DFT (PBEsol) gives Ga2ZnAl3Cu10 in Amm2, no. 38 an avg. distance from Al to its 12 NNs of 2.651 Å.